Task: estimate the r2SCAN result for La<sub>3</sub>Si<sub>2</sub> (R-3) (remark: the magnetic order is undecided).
Answer: net moment 0.45 μB/atom

Q: What does r2SCAN give for Sc3Zr2N4 (R-3m)?
A: The density is 5.23 g/cm³, the energy above competing phases is 60 meV/atom, the cohesive energy is 6.59 eV/atom and the states at Fermi level is 0.32 per eV per atom.